DFT results

The reaction H* + H* → H2(g) (recombinative desorption) at neighbouring atoms of two dimers in one row (Si-H and Si-H) on H-covered, 2×1-reconstructed Si0.25Ge0.75(001) surface (surface supercell of 2.51 nm²) was studied in RPBE//r²SCAN+rVV10 (remark: not checked against measurements; one random arrangement of the alloy), where its reaction energy (to the separated products) equals 2.09 eV, its reaction energy (to the adsorbed products, before desorption) equals 2.11 eV and its desorption energy of the gaseous product equals -0.02 eV.

the reaction BH2Cl* → BH2* + Cl* on Mo(110) was studied in RPBE//rev-vdW-DF2 (remark: not checked against measurements), where its reaction energy (each species adsorbed separately) equals -0.82 eV.

The reaction Cl* + H* → HCl(g) (recombinative desorption) at neighbouring atoms of two dimers in one row (Si-Cl and Si-H) on otherwise H-covered Si(001)-2×1, with one As atom as the first atom's partner in its dimer (no H on As, 2.36 nm² cell) was studied in HSE06-D3(BJ)//r²SCAN+rVV10 (remark: not checked against measurements), where its reaction energy (to the separated products) equals 3.20 eV.

Within r²SCAN+rVV10//rev-vdW-DF2, surface decomposition of CH3NH2* to CH2NH2* + H* on the Si termination of tetragonal-phase MoSi2(112) (remark: not checked against measurements) is found to have a reaction energy (each species adsorbed separately) of 0.03 eV.